Simulation summary

Within r²SCAN, a Ga atom (bonded to 4 O; 3.86 Å from the defect) at interstitial H (charge -1; as H on metal; nearest metals In at 1.8 Å, In at 1.9 Å, In at 2.6 Å, Zn at 3.2 Å and In at 3.6 Å) in amorphous phase of InGaZnO₄ (270 K/ps quench) (remark: not checked against measurements; a learned potential made the glass; usually not the lowest form at this charge; without the cell's charged background, about 0.2 eV higher per unit of positive charge; with the core hole its sign may differ) is found to have a Ga 1s BE shift (initial state only) vs. mean Ga BE of the defect-free film of 0.05 eV and a Ga 1s binding energy shift in the initial-state approximation, relative to the same atom without the defect of 0.09 eV.